According to HSE06, Zn on Al's site in AlSb in F-43m (charge -1) has a Zn–Sb interatomic distance (4 closest Sb neighbours) of 2.64 angstrom and a Zn–Sb bond-stretching stiffness for each of the 4 Sb atoms closest to Zn of 4.0 eV/Å².